First-principles data

* HgZn4S5 (I-4), +1.6% biaxial strain in the (001) plane, other dimensions held: r2SCAN (remark: without LO-TO splitting) highest optical phonon frequency at Γ 310 1/cm
* K<sub>2</sub>Al<sub>2</sub>P<sub>2</sub>S (C2/m, No. 12): r2SCAN (remark: without LO-TO splitting) highest optical phonon frequency at Γ 450 1/cm
* SrMo<sub>2</sub>Si<sub>2</sub>C (P4/mmm, No. 123), shear strain of +1.2% between the [100] and [001] directions: r2SCAN (remark: without LO-TO splitting) highest optical phonon frequency at Γ 541 1/cm
* HfWCu (P4/nmm, No. 129): HSE06 (remark: without LO-TO splitting) highest optical phonon frequency at Γ 221 1/cm
* K<sub>2</sub>GaO<sub>2</sub>F (P-3m1, No. 164): PET-OMat-S (machine-learned potential) (remark: without LO-TO splitting) highest optical phonon frequency at Γ 496 1/cm
* BaRh<sub>3</sub>B<sub>2</sub> (P6/mmm, No. 191), -2% equibiaxial strain in (0001): r2SCAN (remark: without LO-TO splitting) highest optical phonon frequency at Γ 539 1/cm
* MgSc<sub>2</sub>ZrO (P4/mmm, No. 123): HISS (remark: without LO-TO splitting) highest optical phonon frequency at Γ 454 1/cm
* LaAlSe<sub>2</sub> (P2<sub>1</sub>, No. 4): PET-MAD-S 1.6 (machine-learned potential) (remark: without LO-TO splitting) highest optical phonon frequency at Γ 311 1/cm
* InGe (P4/mmm): HISS (remark: without LO-TO splitting) highest optical phonon frequency at Γ 129 1/cm
* stannite-type Cu<sub>2</sub>HgGeS<sub>4</sub>, +0.5% equibiaxial strain in (110): PET-OMAD-S (machine-learned potential) (remark: without LO-TO splitting) highest optical phonon frequency at Γ 360 1/cm
* ordered In<sub>0.5</sub>Ga<sub>0.25</sub>Al<sub>0.25</sub>P<sub>0.75</sub>Sb<sub>0.25</sub> (Cm, No. 8), +2% equibiaxial strain in (001): HSE06 (remark: without LO-TO splitting) highest optical phonon frequency at Γ 374 1/cm
* CsCl-type LiHg (Pm-3m, No. 221): PET-OMAD-S (machine-learned potential) (remark: without LO-TO splitting) highest optical phonon frequency at Γ 281 1/cm
* Rb<sub>2</sub>ZrCl<sub>2</sub>Br<sub>4</sub> (C2/m, No. 12), at the lattice parameters of Rb<sub>2</sub>TiCl<sub>2</sub>Br<sub>4</sub>: PBEsol (remark: without LO-TO splitting) highest optical phonon frequency at Γ 312 1/cm
* Kr (P6<sub>3</sub>/mmc, No. 194), at 1 GPa: r2SCAN+D3(BJ) (remark: without LO-TO splitting) highest optical phonon frequency at Γ 78 1/cm
* ordered Mg<sub>0.4</sub>Hg<sub>0.2</sub>Zn<sub>0.4</sub>Te (R3m, No. 160), shear strain of +6.75% between the [0001] and [11-20] directions: HSE06 (remark: without LO-TO splitting) highest optical phonon frequency at Γ 281 1/cm
* LuSbI<sub>6</sub> (C2, No. 5), -1% equibiaxial strain in (001): r2SCAN+D3(BJ) (remark: without LO-TO splitting) highest optical phonon frequency at Γ 163 1/cm
* LaTiBiO6 (#149), on the lattice of LaZrBiO6: PBEsol (remark: without LO-TO splitting) highest optical phonon frequency at Γ 586 1/cm
* HgPbF<sub>6</sub> (R-3, No. 148), at the lattice parameters of HgSnF<sub>6</sub>: PET-MAD-S 1.6 (machine-learned potential) (remark: without LO-TO splitting) highest optical phonon frequency at Γ 522 1/cm
* NaSe (C2/m, No. 12), at the lattice parameters of NaS: PBEsol (remark: without LO-TO splitting) highest optical phonon frequency at Γ 283 1/cm
* MgZrIrCo (F-43m), -1.5% biaxial strain in the (110) plane: r2SCAN (remark: without LO-TO splitting) highest optical phonon frequency at Γ 329 1/cm
* CuAsS<sub>2</sub> (Pnma, No. 62): PET-MAD-S 1.6 (machine-learned potential) (remark: without LO-TO splitting) highest optical phonon frequency at Γ 375 1/cm
* Mg<sub>2</sub>ZrAu<sub>4</sub>Ge (P4/mmm, No. 123): HSE06 (remark: without LO-TO splitting) highest optical phonon frequency at Γ 267 1/cm
* ordered Sn<sub>0.25</sub>Si<sub>0.75</sub> (R-3m, No. 166), at the lattice parameters of GeSi<sub>3</sub>: MACE-MPA-0 (machine-learned potential) (remark: without LO-TO splitting) highest optical phonon frequency at Γ 512 1/cm
* Sr2SeH2 (I4/mmm): MACE-MPA-0 (machine-learned potential) (remark: without LO-TO splitting) highest optical phonon frequency at Γ 895 1/cm
* Co<sub>2</sub>HfSi<sub>2</sub> (I4/mmm, No. 139), +0.75% equibiaxial strain in (100): PBEsol (remark: without LO-TO splitting) highest optical phonon frequency at Γ 522 1/cm
* SrAg<sub>2</sub>Zn<sub>2</sub> (I4/mmm, No. 139): PBEsol (remark: without LO-TO splitting) highest optical phonon frequency at Γ 184 1/cm
* hexagonal CdSe, uniaxial strain ε = -0.75% along [11-20]: PBEsol (remark: without LO-TO splitting) highest optical phonon frequency at Γ 184 1/cm
* epsilon-Hf<sub>3</sub>N<sub>2</sub>: HSE06+D3(BJ) (remark: without LO-TO splitting) highest optical phonon frequency at Γ 553 1/cm
* LaZrCo<sub>2</sub>Sn<sub>2</sub> (P-3m1, No. 164), at the lattice parameters of LaZrCo<sub>2</sub>Ge<sub>2</sub>: PBEsol (remark: without LO-TO splitting) highest optical phonon frequency at Γ 259 1/cm
* ZnAsSe<sub>2</sub>S (P-1, No. 2), at the lattice parameters of ZnPSe<sub>2</sub>S: r2SCAN+D3(BJ) (remark: without LO-TO splitting) highest optical phonon frequency at Γ 420 1/cm
* CsCl-type LuPd (Pm-3m): PET-OMAD-S (machine-learned potential) (remark: without LO-TO splitting) highest optical phonon frequency at Γ 107 1/cm
* CuGaI4 (I-4), at 1 GPa: PBEsol (remark: without LO-TO splitting) highest optical phonon frequency at Γ 214 1/cm